La3Au2In3 (space group P-62m), 197Au Mössbauer spectrum / DFT-r2SCAN / quadrupole splitting (Au): 2.20 mm/s / field gradient Vzz (Au): 20.8 ×10²¹ V/m² / field gradient's asymmetry (Au): 0.00
La6ReI10 (space group P-1) / r²SCAN+rVV10 / nearest neighbours (La–Re): 2.84 Å / nearest neighbours (La–I): 3.16 Å
Zr2OsPtBi2 (space group I-42d) / DFT-r2SCAN / quadrupole coupling size (Os): 19.7 MHz / highest NQR line (Os): 9.84 MHz
α-GaAsO4, As_Ga / r²SCAN with HSE06 band edges (remark: further charges may be stable) / zero phonon line (electron capture at charge +1): 3.09 eV / relaxation energy (electron capture at charge +1): 2.03 eV / mean phonon energy (electron capture at charge +1): 46 meV / classical barrier to nonradiative capture (electron capture at charge +1): 0.14 eV / emission peak if radiative (electron capture at charge +1): 1.06 eV / emission width at 300 K (electron capture at charge +1): 0.85 eV
Dy3AlC (space group Pm-3m), holes / DFT-HSE06 / Seebeck coefficient at 900 K (doping 1e+18 per cm³): -21 μV/K / Seebeck coefficient at 900 K (doping 1e+19 per cm³): -19 μV/K / Seebeck coefficient at 900 K (doping 1e+20 per cm³): -2 μV/K / Seebeck coefficient at 900 K (doping 1e+21 per cm³): 93 μV/K
Ti2FePtSb2 (space group I-42d) / HSE06 + SOC / undoped Seebeck coefficient (900 K): 247 μV/K
NbMnCoIr (space group Pmmm) / r²SCAN + SOC / orbital moments (spins along c, Mn): 0.050 μB / orbital moments (spins along c, Ir): 0.023 μB / orbital moments (spins along b, Nb): -0.017 μB / orbital moments (spins along b, Mn): 0.037 μB
Ca3Ce2PaN6 (space group C2/m) / DFT-HSE06 / calculated band gap: 0.6 eV
Ti12NiIn3 (space group P4/mmm) / DFT-r2SCAN / formation energy: -0.2 eV/atom
MnRuIrSi (space group F-43m) / r²SCAN + SOC / magnetic anisotropy constant: -1.29 MJ/m³ / magnetic anisotropy energy: -0.42 meV per magnetic atom
ZnWF6 (space group R-3) / r²SCAN + SOC (remark: may be wrong, to judge by measurements) / magnetic anisotropy constant: -46.5 MJ/m³ / magnetic anisotropy energy: -31 meV per magnetic atom
monolayer BiOCl on WSi2(110) / r²SCAN+rVV10 with HSE06 band edges (remark: the sheet didn't stay whole; this method failed a lab check: a barrier's change between two contacts, against spectra) / electron barrier: -0.559 eV
Mn2FeZnN (space group P4/mmm) / r²SCAN + SOC / orbital moments (spins along [0.22 0.22 1], Mn): 0.009 μB / orbital moments (spins along [0.22 0.22 1], Fe): 0.055 μB / orbital moments (spins along [0.22 0.22 1], N): -0.002 μB / orbital moments (spins along [1 −1 0], Mn): 0.010 μB / orbital moments (spins along [1 −1 0], Fe): 0.041 μB / orbital moments (spins along [1 −1 0], N): -0.002 μB
Zr2Ti3Bi2 (space group C2/m) / DFT-r2SCAN (remark: The state that began with all its spins parallel has moments of quite other sizes, and lies 45 meV per spin above this order in r2SCAN, which is far less than in the model. So its spins don't follow the model, and none of these values can be relied on) / Curie Weiss temperature: -171 K
MgRuIr2Ga4 (space group R-3m) / DFT-r2SCAN / field gradient Vzz (Ir): -1.74 ×10²¹ V/m² / field gradient's asymmetry (Ir): 0.00 / quadrupole coupling size (Ir): 34.4 MHz / highest NQR line (Ir): 17.2 MHz
rhombohedral BaTiO3 (space group R3m), Cr_i, growth conditions most conducive to defect formation / r²SCAN with HSE06 band edges (remark: further charges may be stable) / formation energy with Fermi level in mid gap: 1.16 eV